First-principles data

crystal; space group; case; experiment; method; remark; result
ZrFe4Si2; P42/mnm; -; -; HSE; -; "density of states within about 0.4 eV of the Fermi level 0.384 states/eV per atom; spin polarisation near the Fermi level -19.56 %; largest spin moment on one atom 3.014 μB"
NiAs-type CoSb; -; -; -; HSE; -; density of states within about 0.4 eV of the Fermi level 0.457 states/eV per atom
HfPtPd2; P4/mmm, No. 123; copper on the palladium site, x_Cu = 25%; -; AM05; -; density of states within about 0.4 eV of the Fermi level 0.713 states/eV per atom
Ir7Ga; Fm-3m, No. 225; nickel on the iridium site (next to 12 Ir), x_Ni = 3.57%; -; GGA-PBEsol; -; density of states within about 0.4 eV of the Fermi level 0.850 states/eV per atom
CaMg2Cu2; C2/m, No. 12; neutral magnesium on the copper site, 45-atom supercell; -; GGA-PBEsol; -; density of states within about 0.4 eV of the Fermi level 0.457 states/eV per atom
Sr5CaZn6; C2/m, No. 12; -; -; r²SCAN+SOC; -; density of states within about 0.4 eV of the Fermi level 0.678 states/eV per atom
Ir2Co3; I4/mmm, No. 139; palladium on the iridium site, 1 of 10 replaced; -; r²SCAN; -; "density of states within about 0.4 eV of the Fermi level 1.083 states/eV per atom; spin polarisation near the Fermi level -40.46 %; net spin moment of the cell 32.17 μB; largest spin moment on one atom 2.074 μB"
Ir7Pt; Fm-3m, No. 225; neutral platinum on the iridium site (next to 10 Ir and 2 Pt), 32-atom supercell; -; HSEsol; -; density of states within about 0.4 eV of the Fermi level 0.844 states/eV per atom
Zr2CoNiSb2; Fdd2, No. 43; -; -; AM05; -; density of states within about 0.4 eV of the Fermi level 0.489 states/eV per atom
NiAs-type ScTe; P6_3/mmc, No. 194; -; -; TM; -; density of states within about 0.4 eV of the Fermi level 0.780 states/eV per atom
TiIrCo; P63/mmc; -; -; HSE; -; density of states within about 0.4 eV of the Fermi level 0.370 states/eV per atom
Ag5CuSn2; Fmm2, No. 42; neutral silver monovacancy (site 2 of 5), 32-atom supercell; -; AM05; -; density of states within about 0.4 eV of the Fermi level 0.289 states/eV per atom
Sn2Si6C7Ge; Cm, No. 8; -; -; GGA-PBEsol; -; density of states within about 0.4 eV of the Fermi level 0.088 states/eV per atom
BaOs4Sb12; Im-3, No. 204; neutral xenon at an interstitial site, 34-atom supercell; -; GGA-PBEsol; doubtful: the cell, or its vacuum, may be too small for this result; density of states within about 0.4 eV of the Fermi level 0.328 states/eV per atom
Hf2Ni9As; P4/mmm; -; -; GGA-PBEsol; -; density of states within about 0.4 eV of the Fermi level 0.434 states/eV per atom
L1₁-ordered PtCu; -; -; -; HSE; -; density of states within about 0.4 eV of the Fermi level 0.342 states/eV per atom
ScNi4Au; F-43m, No. 216; neutral nickel on the gold site, 24-atom supercell; -; HSE; -; "density of states within about 0.4 eV of the Fermi level 0.356 states/eV per atom; spin polarisation near the Fermi level -47.01 %; net spin moment of the cell 7.223 μB; largest spin moment on one atom 1.275 μB"
Nb5Si3; Fmmm, No. 69; gold on the niobium site (11-fold site), 1 of 20 replaced; -; r²SCAN; -; density of states within about 0.4 eV of the Fermi level 0.392 states/eV per atom
In3Sn5; Pmmm, No. 47; neutral tin monovacancy (site 2 of 4), 32-atom supercell; -; r²SCAN; -; density of states within about 0.4 eV of the Fermi level 0.503 states/eV per atom
Nb6SnGeC2; Amm2, No. 38; -; -; r²SCAN; -; "density of states within about 0.4 eV of the Fermi level 0.472 states/eV per atom; energy of mixing from Nb3SnC and Nb3GeC in the Cmcm structure 10.20 meV/atom"
Y6RhZn; C2/m, No. 12; silver on the zinc site, 1 of 4 replaced; -; r²SCAN; -; density of states within about 0.4 eV of the Fermi level 1.184 states/eV per atom
Y4Zr2As5P; Cm, No. 8; -; -; GGA-PBEsol; -; density of states within about 0.4 eV of the Fermi level 0.301 states/eV per atom
Mg2RhIn3; Pmma, No. 51; neutral nitrogen at an interstitial site, 24-atom supercell; -; HSE; -; density of states within about 0.4 eV of the Fermi level 0.258 states/eV per atom
KFeF3; Pm-3m, No. 221; -; ordered moment = 4.4 μB (perovskite, for Fe, neutron diffraction); AM05; -; "density of states within about 0.4 eV of the Fermi level 0.651 states/eV per atom; spin polarisation near the Fermi level -100 %; largest spin moment on one atom 3.404 μB"
Au3Ag2In; P-6m2, No. 187; neutral indium monovacancy, 24-atom supercell; -; r²SCAN; doubtful; density of states within about 0.4 eV of the Fermi level 0.319 states/eV per atom
ScPdNiGa; F-43m, No. 216; titanium on the scandium site, 1 of 8 replaced; -; r²SCAN+SOC; -; density of states within about 0.4 eV of the Fermi level 0.579 states/eV per atom
Co3Ni5Cu2; P3m1, No. 156; -; -; vdW-DF-cx; -; "density of states within about 0.4 eV of the Fermi level 1.133 states/eV per atom; spin polarisation near the Fermi level -66.33 %; largest spin moment on one atom 1.697 μB"
TiNbAl6; C2/m; neutral Al vacancy (next to 8 Al, 2 Nb and 2 Ti), 24-atom cell; -; r²SCAN; -; density of states within about 0.4 eV of the Fermi level 0.455 states/eV per atom
YbNi4Au; F-43m, No. 216; neutral nickel monovacancy, 24-atom supercell; -; GGA-PBEsol; doubtful; "density of states within about 0.4 eV of the Fermi level 2.997 states/eV per atom; spin polarisation near the Fermi level -36.01 %; net spin moment of the cell 6.275 μB"
MgIrRhAl; F-43m, No. 216; neutral aluminum on the rhodium site, 32-atom supercell; -; r²SCAN+D3(BJ); -; density of states within about 0.4 eV of the Fermi level 0.211 states/eV per atom
Y2CdGe2; P4/mbm; Hg substituting for Cd, 1 in 6; -; r²SCAN; -; density of states within about 0.4 eV of the Fermi level 0.278 states/eV per atom
VNi14Ga; P4/mmm, No. 123; palladium on the nickel site (site 1 of 5), 1 of 28 replaced; -; r²SCAN+rVV10; doubtful; "density of states within about 0.4 eV of the Fermi level 1.028 states/eV per atom; spin polarisation near the Fermi level -61.00 %; net spin moment of the cell 12.3 μB; largest spin moment on one atom 0.921 μB"